P6/mmm ScB2(10-11) on Fm-3m TbAs(100) was studied in r2SCAN+rVV10, where its work of separation equals 1.61 J/m², its shortest distance across equals 2.17 Å and its contact potential equals -0.210 eV.
cubic ScNi2(100) on an orthorhombic AgCd2GaS4(100) substrate was studied in r2SCAN+rVV10 (remark: this method failed a lab check: work of separation), where its work of separation equals 2.63 J/m².
TaZr on amorphous ZrO2 was studied in r²SCAN (remark: a learned potential made the glass), where its work function of the parted electrode equals 3.50 eV and its unrelaxed work of separation equals 3.78 J/m².
monoclinic ZrO2(111) on a tetragonal Rb2HgO2(001) substrate was studied in r2SCAN+rVV10 with HSE06 band edges, where its valence offset (film less substrate) equals -3.67 eV and its conduction offset (film less substrate) equals -1.86 eV.
tetragonal HfO2(001) on a tetragonal AlInAs2(100) [zincblende (110)] substrate, fit 2 was studied in r2SCAN+rVV10 with HSE06 band edges, where its valence offset (film less substrate) equals -3.72 eV and its conduction offset (film less substrate) equals 1.19 eV.
Within r2SCAN+rVV10 with HSE06 band edges, Fd-3m Si(100) on P4/nmm AcOBr(001) is found to have a valence offset (film less substrate) of 2.72 eV and a conduction offset (film less substrate) of -1.34 eV.
ZrSe2 on MoSe2 was studied in r2SCAN+rVV10, where its binding energy equals 15.6 meV/Å², its spacing equals 3.50 Å and its interface dipole equals 0.0757 eV.
Pm-3m Ca3SnO(110) on P-3m1 La2O2Se(01-11) was studied in r2SCAN+rVV10, where its work of separation equals 0.803 J/m², its shortest distance across equals 2.19 Å and its interface dipole equals 0.0226 eV.
tetragonal BaWO4(001) on a hexagonal WSe2(0001) substrate was studied in r2SCAN+rVV10, where its work of separation equals 0.298 J/m², its shortest distance across equals 3.12 Å and its interface dipole equals -0.0124 eV.
a film of Pd(111) on CaF2(111) (fluorite type) was studied in r2SCAN+rVV10 with HSE06 band edges, where its electron barrier equals 4.48 eV.
Im-3m V(110) on P63/mmc InSe(0001) was studied in r2SCAN+rVV10 with HSE06 band edges (remark: this method failed a lab check: a barrier's change between two metals on one substrate), where its electron barrier equals 0.573 eV and its hole barrier equals 0.549 eV.
Ir3Rh (I4/mmm) was studied in r²SCAN, where its bulk modulus equals 357 GPa.
a cubic Cu3Au(100) contact on tetragonal AgTcO4(001) was studied in r2SCAN+rVV10 with HSE06 band edges (remark: this method failed a lab check: a barrier's change between two metals on one substrate), where its electron barrier equals 0.165 eV and its hole barrier equals 2.35 eV.
Within r2SCAN+rVV10 with HSE06 band edges, LaOCl on BiOI is found to have an electron barrier from the lower sheet into the upper of 2.63 eV.
Within r2SCAN+rVV10, BiTeBr/HfSe2 bilayer is found to have a binding energy of 11.1 meV/Å², a spacing of 3.42 Å and an interface dipole of -0.0245 eV.
Within HSE06+SOC, an In0.3125Ga0.6875As0.3125Sb0.6875/AlxGa1−xSb (x = 0.0625) heterostructure (substrate: InAs(001)) is found to have a hole barrier from the first layer into the second of -0.0888 eV and a computed second layer's gap of 0.652 eV.
Im-3m Ta(110) on R-3 ZnPtF6(01-12) was studied in r2SCAN+rVV10 (remark: this method failed a lab check: work of separation), where its work of separation equals 5.35 J/m².
cubic PdCu3(100) on a hexagonal AlN(11-20) substrate was studied in r2SCAN+rVV10 (remark: this method failed a lab check: work of separation), where its work of separation equals 2.08 J/m².
Within r2SCAN+rVV10 with HSE06 band edges, tetragonal AlInP2(100) [zincblende (110)] on a hexagonal BN(0001) substrate is found to have a valence offset (film less substrate) of 1.22 eV and a conduction offset (film less substrate) of -2.11 eV.
Within r2SCAN+rVV10 with HSE06 band edges, WTeS on In2Se3-tet is found to have an electron barrier from the lower sheet into the upper of -0.408 eV.
orthorhombic Na2PtO2(010) on a cubic RuTe2(110) substrate, fit 2 was studied in r2SCAN+rVV10, where its work of separation equals 0.915 J/m², its shortest distance across equals 2.31 Å and its interface dipole equals -1.28 eV.
NaNb6Te8 (P-3) was studied in r²SCAN, where its net moment equals 0.0 μB/atom.
Fm-3m Al(100) on I4/mmm Rb2HgO2(001) was studied in r2SCAN+rVV10, where its shortest distance across equals 4.11 Å and its interface dipole equals 1.56 eV.
a MgxZn1−xO (x = 0.25)/MgxZn1−xO (x = 0.125) heterostructure (substrate: GaN(0001)) was studied in HSE06+SOC, where its electron barrier from the first layer into the second equals -0.187 eV, its computed first layer's gap equals 3.02 eV and its computed second layer's gap equals 2.73 eV.
Within r2SCAN+rVV10 with HSE06 band edges, monoclinic SrGa4O7(100) on a monoclinic Ga2O3(100) substrate is found to have a valence offset (film less substrate) of 0.793 eV and a conduction offset (film less substrate) of 1.00 eV.
Within r2SCAN+rVV10, W(110) on AlF3(01−12) (rhombohedral trifluoride structure) is found to have a spacing of 2.08 Å.
cubic La2O3(110) on a cubic Si(110) substrate was studied in r2SCAN+rVV10 with HSE06 band edges, where its valence offset (film less substrate) equals -3.20 eV and its conduction offset (film less substrate) equals 0.597 eV. In experiments on the interface of Si with La2O3, the valence band offset is 3 eV (in size, film, XPS) and the conduction band offset is 2.3 eV (La2O3's edge is the higher, film, XPS).
Within r2SCAN+rVV10, rhombohedral ScCl3(0001) on a trigonal Ge2Sb2Te5(0001) substrate is found to have a work of separation of 0.177 J/m², a shortest distance across of 3.64 Å and an interface dipole of 0.00815 eV.
Within r2SCAN+rVV10, cubic Rh(100) on a tetragonal SrZnF4(001) substrate (remark: this method failed a lab check: work of separation) is found to have a work of separation of 0.727 J/m².
the amorphous Al2O3–Ir3Ni interface was studied in r2SCAN with HSE06 band edges (remark: a learned potential made the glass; doubtful), where its hole barrier equals 3.44 eV.
Within r2SCAN+rVV10, cubic RhSi(110) on an orthorhombic LaInO3(100) substrate is found to have a shortest distance across of 1.62 Å and an interface dipole of 1.52 eV.
Within r²SCAN, CIn2La6 (Fm-3m) is found to have a bulk modulus of 41 GPa.